1. CaSn4Te5(110) in I4/mmm, CaSn4Te5 termination above CaSn4Te5, from the bulk band edges: HSE electron affinity χ 3.48 eV
2. YCuO3(110) in Pnma, half a layer of O termination above half a layer of O and Y, from the bulk band edges: r²SCAN E_vac − E_VBM 6.58 eV
3. AlxSc1−xF3 (x = 0.5) in R-3c, configurationally random alloy: HSE calculated band-gap energy 8.97 eV
4. SrNb2O6(20-1) in C2/m, O termination above Nb, from the bulk band edges: r²SCAN E_vac − E_VBM 9.59 eV
5. orthorhombic YCrO3(121), O termination above 3 O, from the bulk band edges: r²SCAN+U electron affinity χ 2.85 eV
6. C12H6Li2O4 in P21/c, S on O's site, site 4e at 0.08 0.04 0.69, in equilibrium with the phases into which the crystal would decompose: r²SCAN+rVV10 with HSE06 band edges formation energy for E_F in the middle of the band gap 1.02 eV
7. diamond cubic Si in Fd-3m, Zn-Cr pair (Zn(Si)–Cr(i)): r²SCAN association energy (Zn(Si)[0] + Cr(i)[+] ⇌ (Zn(Si)-Cr(i))[+], > 0 is attractive) 1.59 eV, association energy (Zn(Si)[−] + Cr(i)[+] ⇌ (Zn(Si)-Cr(i))[0], > 0 is attractive) 1.47 eV, association energy (Zn(Si)[2−] + Cr(i)[+] ⇌ (Zn(Si)-Cr(i))[−], > 0 is attractive) 1.27 eV
8. ZrO2 in Pca21, O-site C (C(O)), 4a (0.13, 0.43, 0.36): DD-RSH-CAM (remark: further charges may be stable) ZPL of the conduction-band-to-defect transition (initial charge state +4) 3.24 eV, lattice relaxation energy for electron capture by the +4 charge state 1.49 eV, mean phonon energy of the q → q − 1 electron-capture transition with q = +4 86 meV, S (Huang–Rhys, lower bound) for e⁻ capture at q = +4 17.3, classical electron capture barrier ΔE_b (initial charge +4) 0.51 eV, peak emission energy E_em for electron capture at charge +4 (if radiative) 1.75 eV
9. Cs2CrO4(101) in Pnma, 2 O termination above Cs: r²SCAN offset of occupied surface levels above the VB edge 0.62 eV, E_CBM − E_SS (lowest unoccupied surface state) 0.13 eV, mean tensile surface stress (τ_11 + τ_22)/2 0.1 N/m
10. θ-Al2O3, interstitial Cr diffusion, charge state +3, unpaired electrons: 3: r²SCAN (remark: r2SCAN's barrier changed by +0.47 eV from the smaller supercell to the larger, so it may not be converged in the cell's size; In r2SCAN a form with the displaced host atom further from the guest, or the host further rearranged, lies up to 0.2 eV below the lowest compact form) ΔE_m ([0 1 0] direction) 1.59 eV, migration barrier ΔE_m in all three dimensions (upper limit) 2.16 eV
11. Ba2AsSe3Br in Pnma, Se-site F (F(Se)), crystallographic site 8d, x/a = 0.21, y/b = 0.0, z/c = 0.42: HSE (+/0) CTL above the VBM 1.04 eV, (+/0) CTL below the CBM 1.55 eV, (0/−) CTL above the VBM 1.59 eV, (0/−) CTL below the CBM 1.00 eV
12. Sr3Ga3N5(10-1) in P-1, Sr termination above Ga, from the bulk band edges: r²SCAN electron affinity χ 0.82 eV
13. α-quartz SiO2, interstitial Ga diffusion, charge state +3: r²SCAN (remark: this method missed its lab check) barrier height for migration in the [0 0 1] direction 0.11 eV
14. CuGa(S1−xSex)2 (x = 0.625) in I-42d, configurationally random alloy: HSE calculated band-gap energy 1.61 eV
15. perovskite SrIrO3(100), half a layer of Ir2O2 termination above Sr, 2 O, 2 O, Sr and Ir2O2: r²SCAN site-projected magnetic moment of the outermost Ir atoms 0.32 μ_B
16. Cu2Al2Se3S in C2, (110) surface, ending in S over Al, from the bulk band edges: HSE electron affinity χ 3.68 eV
17. β-Ga2O3 in C2/m, Ge on Ga's site next to Mg on Ga's site: HSE total magnetic moment in charge state +1 1 μ_B, total magnetic moment in charge state 0 0 μ_B
18. RbMgCl3(10-10) in P63/mmc, half a layer of Rb2Cl2 termination above 2 Cl, from the bulk band edges: HSE electron affinity χ 0.96 eV
19. cubic Y2O3 in Ia-3, vacancy-H pair (V(O)–H(i)): HSE (remark: the atom fills the vacancy) association energy (E_F at midgap, > 0 is attractive) 1.27 eV, association energy (neutral pair from neutral constituents, > 0 is attractive) 3.09 eV
20. monoclinic Sr2ScSbO6(001), 2 O termination above ScSb, from the bulk band edges: HSE E_vac − E_VBM 6.76 eV
21. (VxRu1−x)2O5 (x = 0.9375) in Pmmn, configurationally random alloy: r²SCAN+rVV10 average volume per atom 12.3 Å^3/atom
22. CaBi6V4O20 in P-1, vanadium vacancy (Vac(V)), atomic position 2i: 0.06, 0.27, 0.76: r²SCAN with HSE06 band edges unpaired electron number in the q = +3 state 0.00, unpaired electron number in the q = +2 state 1, unpaired electron number in the q = +1 state 0.00, unpaired electron number in the q = -1 state 2, unpaired electron number in the q = -5 state 0.00
23. BaGaAlTe4 in P4/nbm, N on Te's site, in the growth that favours it most: r²SCAN+rVV10 with HSE06 band edges (remark: further charges may be stable) formation energy for E_F in the middle of the band gap 3.73 eV
24. Ba2SmOsO6(100) in Fm-3m, SmOsO4 termination above O, from the bulk band edges: r²SCAN (remark: 4f levels left out) E_vac − E_VBM 3.62 eV